Calculated properties

1. In<sub>3</sub>BN<sub>3</sub>P in P3m1, (11-20) plane strained biaxially by -1%: N12 cell volume per atom 14 Å3/atom